DFT results

DFT (PBEsol) predicts that Cd₂K₂F₂Br₃Cl (No. 6) has an E_f of -1.7 eV per atom.
r2SCAN meta-GGA gives the (010) surface plane of PtCoLa₂Ge₄ (No. 38) (4.3 Å film) a mean nearest-neighbour distance of 2.601 Å, a vertical distance between the film's topmost and bottommost nuclei of 3.498 Å and a min. internuclear distance of 2.404 Å.
r2SCAN meta-GGA predicts that a neutral Ti vacancy (next to 4 Ti and 12 Zn) in HfTi3Zn8 (P3m1) (36-atom cell) has a N(E) within ~0.4 eV of EF of 0.468 states/eV per atom, an electron spin polarization in an energy window around EF of -2.10 %, a M_tot per cell of 13.65 μ_B and a highest spin moment of any atom of 1.468 μ_B.
r²SCAN-L predicts that FeAlCa₆O₂ (No. 225) has an average volume per atom of 22 Å^3/atom.
r2SCAN meta-GGA gives the point defect S_Se in In₂Ni₃Se₂ shandite (1 in 8) a unit-cell parameter a of 5.415 Å, a lattice constant c of 14.07 Å, an average distance from the dopant site to its 3 nearest neighbors of 2.142 Å and an atomic volume change ΔΩ/Ω0 of -0.755 %.
HISS predicts that the (100) surface of Sr2CoTcO6 (I4/m) (10.9 Å film) (remark: not the ground state) has a calculated bandgap of 2.2 eV.
PET-OMat-S (machine-learned potential) predicts that the point defect Sn_Au⁰ (site 2 of 3) in Sn₈Cu₃Au₅ (No. 164) (48-atom cell, from the pure elements) has a formation enthalpy of 1.1 eV.
DFT-LDA gives Ag2GeSTe2 (Cmc21) (remark: doubtful: it includes the strain energy of another functional's geometry) an E_f of 0.0 eV per atom.
DFT (PBEsol) predicts that PtHfGe (No. 62) has an average volume per atom of 17 Å^3/atom.
r2SCAN meta-GGA predicts that an atomically thin sheet of Pt₂SnSe₆ (No. 162) (1 layer) has an electron affinity of 4.2 eV.
vdW-DF3-opt2 predicts that Ag substituting for Au in Co2AuSi4 (R-3m) (1 in 4) has a N(E) within ~0.4 eV of EF of 0.381 states/eV per atom.
DFT (PBEsol) predicts that the point defect Baᵢ⁰ in RhBa₂ (No. 136) (24-atom cell) has a N(E) within ~0.4 eV of EF of 0.758 states/eV per atom.
revTPSS predicts that PtPdTa₈ (No. 2) (remark: doubtful: it includes the strain energy of another functional's geometry) has a formation energy referenced to the I4/m phases of Ta₄Pt and Ta₄Pd of -1.587 meV atom⁻¹.
r²SCAN+D3(BJ)-ATM gives the point defect V_Hf⁰ in InRu₂Hf (No. 123) (32-atom cell, from the pure elements) a formation enthalpy of 5.5 eV.
r²SCAN+SOC gives the point defect Au_Cu⁰ (next to 1 Au, 1 In and 6 Sn) in Sn₆InCu₃Au₂ (No. 148) (24-atom cell) a N(E) within ~0.4 eV of EF of 0.361 states/eV per atom.
r²SCAN+SOC gives a neutral V vacancy (site 3 of 4) in V15Ru (Pm-3m) (32-atom cell) a N(E) within ~0.4 eV of EF of 1.325 states/eV per atom.
rMGGAC predicts that the (110) surface plane of Al₂Pd (No. 225) (10.4 Å film) has a N(E) within ~0.2 eV of EF of 0.436 states/eV per atom.
PET-OMAD-S (machine-learned potential) predicts that Zr2Cu3AgSi4 (C222) has a bulk elastic modulus of 142 GPa.
HISS predicts that the (100) surface plane of CoLaGeN (No. 129) (5.7 Å film) has a total magnetic moment per atom of 0.4 μB/atom.
DFT (PBEsol) gives MgPt2Ni (I4/mmm) a N(E) within ~0.2 eV of EF of 1.027 states/eV per atom, a mean Fermi velocity ⟨vF⟩ of 2.544 10⁵ m/s, an electron spin polarization in an energy window around EF of -58.82 %, a modulus of rigidity (Hill average) of 76.51 GPa, an aggregate Young's modulus Y (VRH) of 201.9 GPa and an elastic stiffness c11 of 261.4 GPa.
HSE06 hybrid DFT gives a neutral Pt interstitial in Pt5B2 (P-1) (28-atom cell, B-rich) (remark: doubtful: it includes the strain energy of another functional's geometry) a formation enthalpy of 2.1 eV.
r²SCAN+D3(BJ) predicts that a sheet of HfTaTi2Se8 (Cm) (2 layers) has a mean nearest-neighbour distance of 2.564 Å, a geometric thickness (center to center of the outermost atoms) of 9.367 Å and a mean interlayer distance of 6.156 Å.
HSE06 hybrid DFT gives the (100) surface of InAl2NP2 (Imm2) (5.6 Å film) a surface energy γ of 1.0 J m⁻².
MS-B86bl predicts that InNi₄Pd (No. 216) has a N(E) within ~0.4 eV of EF of 1.054 states/eV per atom.